Crystal & System & Functional & Remark & Result \\
\hline
hydrogenated amorphous silicon nitride (SiN:H) with 20% H (modelled as Si44N62H26) & reaction Si-N + H2S → Si-SH + H-N of one molecule with one Si-N bond, at one 1.79 Å bond picked for a low transition state, for a low product and as typical, with the attacked Si bonded to 1 H and 3 N, and the leaving N to 1 H and 2 Si at angles of 109° and 136° to the bond, at the transition state & r2SCAN+rVV10 & the glass is a bond-switching model & imaginary frequency ω$_i$ of the unstable mode in an otherwise rigid glass 665 cm^-1; r(Si_attacked–N_leaving) 1.87 Å; r(Si_attacked–S_molecule) 3.15 Å; separation between the incoming molecule's S and the transferred H 1.55 Å; distance between the leaving N and the transferred H 1.40 Å \\
a-SiOₓ (x = 1.5, Si$_{44}$O$_{66}$ model) & reaction Si-Si + HF → Si-F + H-Si of one molecule with one Si-Si bond, at one 2.32 Å bond picked as typical, with the attacked Si bonded to 3 O and 1 Si, and the leaving Si to 2 O and 2 Si at angles of 97°, 109° and 130° to the bond, at the transition state & r2SCAN+rVV10 & the glass is a bond-switching model; other bonds change too; the highest of 2 saddles; leaves out any barrier to the bond's final parting; a higher saddle may lie on the way & imaginary frequency ω$_i$ of the unstable mode in an otherwise rigid glass 534 cm^-1; Si–Si distance between the attacked center and the leaving atom 2.29 Å; r(Si_attacked–F_molecule) 2.88 Å; separation between the incoming molecule's F and the transferred H 1.43 Å; distance between the leaving Si and the transferred H 1.67 Å \\
a-SiBCN containing 8 at.% H (Si$_{28}$B$_{24}$N$_{54}$C$_8$H$_{10}$ cell) & reaction Si-C + H2 → Si-H + H-C of one molecule with one Si-C bond, at one 1.77 Å bond picked for a low transition state and for a low product, with the attacked Si bonded to 2 N and 1 C, and the leaving C to 1 B and 2 Si at angles of 110° and 117° to the bond, at the transition state & r2SCAN+rVV10 & the glass is a bond-switching model; other bonds change too; the attacked bond doesn't fully break & imaginary frequency ω$_i$ of the unstable mode in an otherwise rigid glass 1185 cm^-1; r(Si_attacked–C_leaving) 1.84 Å; distance between the attacked Si and the attacking H of the molecule 1.65 Å; attacking hydrogen–transferred hydrogen separation 1.01 Å; distance between the leaving C and the transferred H 1.61 Å \\
amorphous carbon-doped silicon oxide (SiCOH) with a methyl/Si molar ratio of unity (represented by Si$_{22}$C$_{22}$O$_{33}$H$_{66}$) & reaction Si-O + NH3 → Si-NH2 + H-O of one molecule with one Si-O bond, transition state for one representative 1.63 Å bond, attacked Si coordinated to 3 O and 1 C, leaving O coordinated to 2 Si at 133° to that bond & r2SCAN+rVV10 & the glass is a bond-switching model & imaginary frequency ω$_i$ of the unstable mode in an otherwise rigid glass 152 cm^-1; r(Si_attacked–O_leaving) 2.38 Å; r(Si_attacked–N_molecule) 1.85 Å; separation between the incoming molecule's N and the transferred H 1.07 Å; distance between the leaving O and the transferred H 1.61 Å \\